Within transition-state theory on r²SCAN+rVV10, the reaction [C7H5O2]* + HfCl4 → Cl* + [C7H5O2]HfCl3 at a full inhibitor layer of benzoic acid (bound by PhCOOH + OH* → C7H5O2* + H2O; 3.4 per nm²) on amorphous SiO$_{2}$ with 4.1 OH/nm² (lateral cell area 1.45 nm², under 10 Pa of gas) (remark: not checked against measurements; one patch of a glass that a learned potential made; the slab has a lower form; with estimated vibrations) is found to have a Arrhenius activation energy of desorption of the gaseous product (250 °C) of 0.73 eV, a log10 of the prefactor of desorption of the gaseous product in s⁻¹ (250 °C) of 19.6 and a log10 of the rate constant of desorption of the gaseous product in s⁻¹ (250 °C) of 12.6. Within transition-state theory on optB88-vdW//r²SCAN+rVV10, the reaction C8H18O3P* + H2O → OctPO3H2 + OH* at a full inhibitor layer of octylphosphonic acid (bound by OctPO3H2 + OH* → PC8H17O3* + H* + H2O; 5.0 per nm²) on amorphous HfO$_{2}$ with 6.7 OH/nm² (lateral cell area 1.19 nm², under 10 Pa of gas) (remark: r2SCAN+rVV10 missed its lab check on layers' densities and losses; one patch of a glass that a learned potential made; other bonds change too; with estimated vibrations) is found to have a Arrhenius activation energy of desorption of the gaseous product (250 °C) of 1.84 eV and a log10 of the rate constant of desorption of the gaseous product in s⁻¹ (250 °C) of 4.7.